Simulation summary

Task: estimate the hybrid DFT (HSE06) result for orthorhombic ordered Mg0.5Zn0.5Se (space group Pna21).
Answer: theoretical smallest direct gap 3.033 eV

Task: estimate the hybrid DFT (HSE06) result for the (110) surface of CdSiN2 (space group I-42d) (16.9 Å film).
Answer: theoretical smallest direct gap 2.821 eV